[r2SCAN+SOC] In4GaNAs4 (I-4, #82), neutral missing In atom, vs. pure elements, 30 atoms/cell (remark: doubtful: it includes the strain energy of another functional's geometry): ΔEf = 4.24 eV
[r2SCAN+rVV10] Ba2VPO7 (Cm, #8), neutral H interstitial, vs. pure elements, 33 atoms/cell: ΔEf = 0.23 eV
[HSE06] GeSi8C (Imm2, #44), neutral missing Si atom (site 2 of 8), vs. pure elements, 50 atoms/cell (remark: doubtful: it includes the strain energy of another functional's geometry): ΔEf = 2.09 eV
[r2SCAN] CaScAu4Al2 (R-3m, #166), neutral Sc-on-Ca antisite, vs. pure elements, 32 atoms/cell: ΔEf = -0.06 eV
[LDA] KTeOF3 (P2_1, #4), neutral missing F atom (site 1 of 3), vs. pure elements, 24 atoms/cell (remark: doubtful: it includes the strain energy of another functional's geometry): ΔEf = 4.66 eV
[PET-OMat-S+D3(BJ) (machine-learned potential)] ordered NbAs0.25P0.75 (Pm, #6), neutral missing P atom (site 1 of 6), vs. pure elements, 32 atoms/cell: ΔEf = 4.59 eV
[PBEsol] G-phase Ti6Ni7Al16, neutral missing Ti atom, vs. pure elements, 29 atoms/cell: ΔEf = 2.57 eV
[MACE-MPA-0 (machine-learned potential)] InGa5P2As4 (Cm, #8), neutral missing As atom (site 4 of 4), vs. pure elements, 36 atoms/cell: ΔEf = 2.89 eV
[r2SCAN+rVV10] Ag4Al7 (P1), neutral Ag vacancy (site 4 of 4), 33-atom cell, Al-rich (remark: doubtful: it includes the strain energy of another functional's geometry): ΔEf = 0.73 eV
[r2SCAN+D4] ordered Mg0.5Cd0.5S (P3m1, #156), neutral Mg-on-Cd antisite (site 1 of 2), vs. pure elements, 32 atoms/cell (remark: doubtful: it includes the strain energy of another functional's geometry): ΔEf = -1.77 eV
[r2SCAN+rVV10] MnPt2Ag (P4/mmm, #123), neutral Ag-on-Mn antisite, vs. pure elements, 32 atoms/cell (remark: doubtful: it includes the strain energy of another functional's geometry): ΔEf = 1.78 eV
[PET-OMat-S (machine-learned potential)] ordered Sn0.2Ge0.8S0.8Se0.2 (Cm, #8), neutral missing S atom (site 4 of 4), vs. pure elements, 30 atoms/cell (remark: doubtful: it includes the strain energy of another functional's geometry): ΔEf = 1.80 eV
[WC] GaAl3P3As (Cm), neutral Cu interstitial, 32-atom cell, from the pure elements (remark: doubtful: it includes the strain energy of another functional's geometry): ΔEf = 2.00 eV
[r2SCAN+D3(BJ)-ATM] BaPtBiO6 (P312, #149), neutral O interstitial, vs. pure elements, 27 atoms/cell: ΔEf = 0.60 eV
[r2SCAN+rVV10] Cd4Zn2S3Te3 (P1, #1), neutral missing S atom (next to 3 Cd and 1 Zn), vs. pure elements, 24 atoms/cell: ΔEf = 3.42 eV
[PET-MAD-S 1.6 (machine-learned potential)] ordered Pb3SnSe1.5Te2.5 (Amm2, #38), neutral Se-on-Pb antisite (next to 5 Se and 1 Te), vs. pure elements, 32 atoms/cell: ΔEf = 2.25 eV
[MACE-MPA-0 (machine-learned potential)] ordered Mg0.5Zn0.5Sc2O4 (R3m, #160), neutral missing O atom (next to 3 Sc and 1 Zn), vs. pure elements, 28 atoms/cell: ΔEf = 6.41 eV
[SevenNet-l3i5 (machine-learned potential)] In3Ga3P4As2 (Pmm2, #25), neutral P-on-In antisite (next to 2 As and 2 P), vs. pure elements, 24 atoms/cell: ΔEf = 1.33 eV
[r2SCAN] Cd6S5Se (C2, #5), neutral missing Cd atom (site 2 of 3), vs. pure elements, 36 atoms/cell: ΔEf = 4.55 eV
[LDA] NbVC (P3m1, #156), neutral missing Nb atom (site 1 of 3), vs. pure elements, 36 atoms/cell (remark: doubtful: it includes the strain energy of another functional's geometry): ΔEf = 4.86 eV
[HSE06+D3(BJ)] Ga4Se3S (Pmn21), neutral S vacancy, 32-atom cell, from the pure elements (remark: doubtful: it includes the strain energy of another functional's geometry): ΔEf = 3.79 eV
[r2SCAN] ordered Sc0.5Al0.5N (P2/m, #10), neutral missing Al atom (site 1 of 2), vs. pure elements, 48 atoms/cell: ΔEf = 7.78 eV
[PBEsol] WRu3Si2 (P4/mmm), neutral Ru vacancy (13-fold site), 24-atom cell, from the pure elements (remark: doubtful): ΔEf = 2.75 eV
[HSE06] MnCoNi6 (C2/m, #12), neutral O interstitial, vs. pure elements, 32 atoms/cell (remark: doubtful: it includes the strain energy of another functional's geometry): ΔEf = -0.24 eV